First-principles data

Compound & Case & Theory & Remark & Atoms-in-molecules (AIM) charge of the reacting Si atom at the transition state [e] & Atoms-in-molecules (AIM) charge of the reacting Mo atom at the transition state [e] \\
\hline
amorphous SiO2 with 4.1 OH per nm² & reaction O-[C2H6ClSi]* + MoO2Cl2 → O-MoOCl2(O[C2H6ClSi])* at a full inhibitor layer of dichlorodimethylsilane (bound by SiMe2Cl2 + H* → SiC2H6Cl* + HCl; 2.8 per nm²), less one molecule per cell,, 1.45 nm² cell & r2SCAN+rVV10 & an unconfirmed saddle; one patch of a glass that a learned potential made; the slab has a lower form & 3.04 & 2.55 \\